r2SCAN+U gives Y2Mo2O7 (I41/a) a Pugh's ratio B/G of 2.11, a P-wave velocity V_P of 7.37 km s⁻¹, a v_t of 3.97 km s⁻¹, a Debye sound velocity v_D of 4.43 km s⁻¹, a θ_Debye of 570 K and a minimum lattice thermal conductivity of 1.6 W/mK.

r2SCAN+U+rVV10 gives TlZnCrCl6 (P312) a m_e* (∥ ab) of 7.6 m₀ and an electron mass parallel to the c-axis of 5.8 m₀.

DFT-r2SCAN gives TiSnS2 (R-3m) a DOS(E_F) of 0.57 per eV per atom.

DFT-r2SCAN gives MgCu (Pm-3m) a reflectivity (450 nm) of 81 %, a reflectivity (550 nm) of 83 %, a reflectivity (633 nm) of 74 % and a reflectivity (650 nm) of 71 %.

r2SCAN+rVV10 gives Ba2NiSb2 (Ibam) a barium electric field gradient (V_zz) of -6.01 ×10²¹ V/m², a Ba-site field-gradient asymmetry parameter of 0.43, a Ba quadrupolar coupling constant C_Q (absolute value) of 34.3 MHz, a Ba NQR frequency ν_NQR (highest line) of 17.7 MHz, a nickel electric field gradient (V_zz) of 2.19 ×10²¹ V/m² and a Ni-site field-gradient asymmetry parameter of 0.90.

DFT-r2SCAN gives thorium(IV) selenite (P21/c) a 46 component of the elastic stiffness tensor in Voigt notation of 8.8 GPa.

r2SCAN+rVV10 predicts that Ni2CoSe6 (C2/m) has a Co quadrupolar coupling constant C_Q (absolute value) of 28.5 MHz and a Co NQR frequency ν_NQR (highest line) of 6.09 MHz.

r2SCAN+rVV10 gives La6PSe5 (C2/m) (remark: metallic, and in good metals electrons carry most of the heat) a Pugh's ratio B/G of 1.94, a P-wave velocity V_P of 4.52 km s⁻¹, a v_t of 2.50 km s⁻¹, a Debye sound velocity v_D of 2.79 km s⁻¹, a θ_Debye of 273 K and a minimum lattice thermal conductivity of 0.57 W/mK.

r2SCAN+U gives Ca3Co2O7 (Cmc21) a cobalt electric field gradient (V_zz) of -12.5 ×10²¹ V/m², a Co-site field-gradient asymmetry parameter of 0.46, a Co quadrupolar coupling constant C_Q (absolute value) of 126 MHz and a Co NQR frequency ν_NQR (highest line) of 26.5 MHz.

DFT-r2SCAN predicts that Li4AuTl3 (P4/mmm) has an interband imaginary permittivity ε″ at 3 eV of 3.0 and an interband imaginary permittivity ε″ at 5 eV of 3.1.

DFT-r2SCAN predicts that La5Ru3In2 (I213) has a reflectivity (450 nm) of 54 %, a reflectivity (550 nm) of 55 %, a reflectivity (633 nm) of 54 % and a reflectivity (650 nm) of 53 %.

DFT-r2SCAN predicts that Hf2ZnGa (P4/mmm) has a mean atoms-in-molecules (AIM) basin volume for Hf of 16.5 Å^3, a mean atoms-in-molecules (AIM) basin volume for Zn of 17.9 Å^3 and a mean atoms-in-molecules (AIM) basin volume for Ga of 20.4 Å^3.

DFT-HSE06 gives Na2MgZr2Se6 (C2/m) a calculated energy gap of 1.72 eV.

r2SCAN+rVV10 gives LaAuSb2 (P4/nmm) a heat of formation of -0.87 eV per atom.

DFT-r2SCAN predicts that Pd6Si (Cmcm) has a mean imaginary part of the interband dielectric function from 800 to 2500 nm of 49.

r2SCAN+rVV10 gives BaPdAs (I41md) a Pd–As nearest-neighbor distance of 2.53 Å and a Ba–Pd nearest-neighbor distance of 3.35 Å.

DFT-r2SCAN gives Sc2Ni3Al5 (Cmc21) a heat of formation of -0.61 eV per atom.

DFT-r2SCAN gives Sr2Ir3PdGa4 (P-4m2) an interband imaginary permittivity ε″ at 3 eV of 10 and an interband imaginary permittivity ε″ at 5 eV of 4.8.

DFT-r2SCAN gives NaCl-type thulium monophosphide an incompressibility of 96 GPa.

DFT-r2SCAN predicts that Ti3Ga2Al3 (Pmmm) has a 44 component of the elastic stiffness tensor in Voigt notation of 102 GPa, a 55 component of the elastic stiffness tensor in Voigt notation of 84.4 GPa and a 66 component of the elastic stiffness tensor in Voigt notation of 106 GPa.

DFT-HSE06 predicts that RuP3O9 (P-1) has a largest absolute integrated magnetization in any Ru atomic sphere of 0.66 μ_B.

DFT-r2SCAN gives HfZrNi4Ga2 (P-6m2) a worst-axis resistivity scaling figure of merit ρ_0 × λ of 16.5 ×10⁻¹⁶ Ω m².

DFT-r2SCAN predicts that Fe5Co3 (P4/mmm) has a Fe 3d orbital occupancy per atom of 6.7, an occupied Fe 3d band centre relative to E_F of -2.91 eV, a Co 3d orbital occupancy per atom of 7.8 and an occupied Co 3d band centre relative to E_F of -2.71 eV.

r2SCAN+U gives Ba2Co(OH)6 (P21/c) a slope of E_g versus pressure of -17.6 meV/GPa, a calculated dE_g/d ln V of 0.77 eV, a calculated dE_g^dir/d ln V of 0.62 eV, a d(log moment)/d(log volume) of 0.01 and a B of 43.6 GPa.